Computed values

At the sX-LDA level, NiAu2CuIn2 [#156] shows a computed bandgap of 0.00 eV.